Simulation summary

Compound & Symmetry & System & Functional & Remark & Result \\
\hline
bond scission of adsorbed WCl$_{6}$ that gives WCl$_{5}$* and Cl* on tungsten (110) & - & - & rev-vdW-DF2 & this method puts whole depositions too far uphill & energy of reaction with all species adsorbed separately -3.97 eV \\
AuAl & P21/m & Al vacancy, cell with β = 92° & PBEsol + transition-state theory with r2SCAN vibrations & the same calculation in r2SCAN missed its lab check on diffusion in compounds; the path runs obliquely to this direction & decadic logarithm of the defect diffusivity in cm²/s at 300 °C, across (001) -9.5 \\
otherwise H-covered Si(001)-2×1 & - & band of the twist of GeH2 bonded to two Si (mixed with the wag of GeH2 bonded to two Si; one mode per cell) at the reacting site before the step Cl* + H* → HCl(g) (with both atoms from the first of two neighbouring top atoms that aren't dimerised (SiH-Cl and GeH-H); each site atom also has an outer H), 2.4 nm² cell & PBEsol & - & vibrational frequency in the harmonic approximation 556 cm-1 \\
the reaction Mo(NH)(CO)* → Mo(NH)* + CO* on Mo/N-terminated β-Mo2N(001) & - & - & harmonic transition-state theory on RPBE//rev-vdW-DF2 & an earlier saddle may be higher & decadic logarithm of the forward rate coefficient in s⁻¹ at 200 °C 6.8; decadic logarithm of the forward rate coefficient in s⁻¹ at 300 °C 7.9; decadic logarithm of the forward rate coefficient in s⁻¹ at 400 °C 8.7 \\
N in place of O at the 180° domain wall on (100) in tetragonal PbTiO3 & - & with a and b clamped to SrTiO3, charge -1, defect at (0.5, 0, 0.5) of the non-polar parent's cell, one defect per 65 Å² of wall, wall moving held flat & r2SCAN+rVV10 & not checked against measurements & E$_{b}$ of the pristine domain wall (same wall area) 0.317 eV \\
single copper adatom on bare TiN(111) ending in Ti & - & - & transition-state theory on rev-vdW-DF2 & the same calculation in r2SCAN+rVV10 missed its lab check on barriers; the program warned about an electronic state; only a scale, as the barrier is under 3 kT & hopping rate per path in the easiest direction at 250 °C 1.2e+11 s⁻¹; hopping rate per path in the easiest direction at 400 °C 2.2e+11 s⁻¹ \\
hexagonal lanthana & P$\bar{3}$m1, trigonal & O-site N neighboring H in an interstitial position (N$_{\mathrm{O}}$–H$_{\mathrm{i}}$), most stable configuration of each charge state & HSE06 & the pair may not be bound; not checked against measurements & relaxation volume of the defect with charge -2, electron chemical potential at the VBM 8.2 Å³; relaxation volume in charge state -2 with the Fermi level at the conduction band minimum 6.5 Å³; linear strain dependence of the formation energy under in-plane biaxial tension on (001), defect charge -2, Fermi level pinned at the valence band edge -126 meV/%; strain sensitivity of the charged-state formation energy at the VBM, q = -2, uniaxial tensile stress along [100], signed per unit tensile strain -21 meV/% \\
magnesium oxide & - & O-site P (P$_{\mathrm{O}}$), spin magnetic moments of 2 and 1 μB in charge states +1 and 0, respectively & HSE06 & such values missed their lab check & luminescence band width at 0 K for capture of a hole by the defect with charge 0 0.58 eV \\
isolated neutral Li–Mn diatomic system & - & pair energy minus the sum of the isolated-atom energies, lowest state found & scalar-relativistic CCSD(T) & not checked against measurements & interatomic potential energy U(r) at r = 0.07 Å 9428.9 eV; interatomic potential energy U(r) at r = 0.1 Å 5562.6 eV; interatomic potential energy U(r) at r = 0.125 Å 3913.9 eV; interatomic potential energy U(r) at r = 0.15 Å 2893.3 eV; interatomic potential energy U(r) at r = 0.2 Å 1715.4 eV; interatomic potential energy U(r) at r = 0.25 Å 1077.2 eV \\
gas-phase ion-pair formation e⁻ + AlH3(NEtMe2) → AlH3⁻ + NEtMe2⁺ + e⁻ & - & - & ωB97M-V//ωB97X-D3(BJ) & not checked against measurements & minimum energy thermochemically required for the reaction at 0 K 8.68 eV \\
gaseous WOI2 & - & - & PBE0-D3(BJ) & - & energy of the broken-symmetry singlet relative to the triplet 22.2 kJ/mol \\
gaseous ZnEt(NMe2) & - & name: (dimethylamido)(ethyl)zinc & ωB97M-V//ωB97X-D3(BJ) & a structure keeps a stray imaginary mode & ΔE$_{relax}$ (cation, neutral geometry → cation geometry) -0.19 eV \\
a-InGaZnO$_{4}$ (cooling rate 270 K/ps) & - & O atom (bonded to 3 In and 1 Zn at 2.02 to 2.32 Å), quenched sample no. 7, free of defects & r2SCAN & such values missed their lab check; a learned potential made the glass & ¹⁷O QCC (C_Q) -3.57 MHz; EFG asymmetry parameter η 0.89 \\
dissociative electron capture by gaseous WF$_{4}$(OH) to give WF$_{3}$(OH) + F⁻ & - & - & PBE0-D3(BJ)//ωB97X-D3(BJ) & not checked against measurements & minimum energy thermochemically required for the reaction at 0 K 1.65 eV \\
one Fe atom on free-standing monolayer h-BN with a 21.8° tilt boundary of pentagons and heptagons, with N-N bonds & - & - & HSE06+rVV10 on r2SCAN+rVV10 geometries & not checked against measurements & penetration barrier through the sheet from the most stable site 1.73 eV \\
Rh(C2H4)2(acac) adsorbed on Rh(111) precovered with 23.5 B per nm² & - & 1.57 nm² cell, acac: acetylacetonate & RPBE//rev-vdW-DF2 & the same calculation in rev-vdW-DF2 missed its lab check on clean surfaces; an adsorbed state may be short-lived; it may split as it lands; the layer has a lower arrangement that the search missed; the search may have missed a lower arrangement of the layer; it binds differently on the clean surface & change in E$_{ads}$ with respect to the pristine surface (positive = less strongly bound) -0.31 eV \\